| compound | symmetry | case | theory | result |
|---|---|---|---|---|
| Y₃N₂ | R3̄m | on the lattice of Sc3N2 | HISS | density of states within about 0.2 eV of the Fermi level 0.336 states/eV per atom |
| A15 V3Ga | Pm-3n | +3% biaxial strain in the (001) plane | optPBE-vdW | density of states within about 0.2 eV of the Fermi level 1.611 states/eV per atom; energy relative to the unstrained cell 11.72 meV/atom; mean in-plane stress, positive in tension 5.731 GPa |
| ScTiIrGa | P4mm | - | LAK | density of states within about 0.2 eV of the Fermi level 0.833 states/eV per atom; mean Fermi velocity 2.470 10⁵ m/s |
| Sr2Ag3Al | Cm | - | DFT (PBEsol) | density of states within about 0.2 eV of the Fermi level 0.614 states/eV per atom; shear modulus (Hill average) 18.69 GPa; Young's modulus (Hill average) 49.72 GPa; Drude plasma energy (mean over directions) 3.351 eV; resistivity times mean free path, ρλ (mean over directions) 19.90 10⁻¹⁶ Ω m²; Poisson's ratio (Hill average) 0.330 |
| Cu₂GaSi | P4/mmm | - | MS2 | density of states within about 0.2 eV of the Fermi level 0.338 states/eV per atom |
| HfNi2Ga | Fm-3m | on the lattice of TiNi2Ga | MS-B86bl | density of states within about 0.2 eV of the Fermi level 0.654 states/eV per atom; mean Fermi velocity 3.649 10⁵ m/s; largest spin moment on one atom 0.000 μB |
| TaVPt6 | Cmmm | +1.6% biaxial strain in the (001) plane | DFT (PBEsol) | density of states within about 0.2 eV of the Fermi level 0.624 states/eV per atom; spin polarisation near the Fermi level 18.98 %; largest spin moment on one atom 0.737 μB; energy relative to the unstrained cell 12.49 meV/atom; mean in-plane stress, positive in tension 8.126 GPa |
| PdGe₂TeS₄Se | P1 | on the lattice of PdPt2TeS4Se | HLE17 | density of states within about 0.2 eV of the Fermi level 0.199 states/eV per atom |